Computed values

the reaction CH3CNHCH* → CH3CNHC* + H* on Ru(0001) by optB88-vdW//rev-vdW-DF2 (remark: the same calculation in rev-vdW-DF2 missed its lab check) -> transition-state energy relative to the adsorbed reactant 0.59 eV